Computed values

ZnGe2P2 in C2 / r2SCAN+rVV10 / ρ 4.46 g/cm³ / energy relative to the most stable decomposition products 8 meV atom⁻¹ / atomization energy per atom 3.60 eV per atom
trigonal NaCa6Mn7Te14 in #147 / r2SCAN / bulk modulus B0 45 GPa
tetragonal Mg7NiO8 in #123 / r2SCAN+U / shear modulus μ 132 GPa / elastic modulus (E) 315 GPa
orthorhombic CaY2HfSe6 in #74 / r2SCAN / net spin moment 0.00 μB per atom
rhombohedral indium monosulfide in #166 / r2SCAN+rVV10 / formation energy from the elements -0.61 eV per atom [measured: InS (Pnnm): formation enthalpy = -138.1 kJ/mol (298.15 K)]
Y2CdS4 in I-4m2 / r2SCAN / bulk modulus B0 79 GPa
tetragonal KMnTe2 in #119 / r2SCANh / atomic volume 34.1 A^3/atom
tetragonal CrRu4Ga2Al (114) surface in #139 / r2SCAN / specific surface energy 2.21 J m-2